{"compound": "tetragonal Al₂AsN", "space_group": "P4/mmm", "method": "DFT-LDA", "lowest optical phonon at the zone centre (negative if imaginary) [cm⁻¹]": -324.2}
{"compound": "monoclinic VTiTe₄", "space_group": "P2/m", "method": "MACE-MPA-0 (machine-learned potential)", "remark": "doubtful: it includes the strain energy of another functional's geometry", "energy of formation [eV/atom]": -0.53}
{"compound": "tetragonal CrFeB₂", "space_group": "I4₁md", "system": "+2% [110] uniaxial strain, lateral dimensions fixed", "method": "DFT (PBE)", "density of states within about 0.2 eV of the Fermi level [states/eV per atom]": 0.561, "spin polarisation near the Fermi level [%]": -17.53, "largest spin moment on one atom [μB]": 1.596, "energy relative to the unstrained cell [meV/atom]": 5.467, "uniaxial stress, positive in tension [GPa]": 10.47}
{"compound": "MgZn3O4", "space_group": "P3m1", "system": "-0.8% biaxial strain in the (0001) plane", "method": "PBEsol+D3", "hole mass (harmonic mean over directions) [m_e]": 0.683, "energy relative to the unstrained cell [meV/atom]": 1.200, "mean in-plane stress, positive in tension [GPa]": -1.892}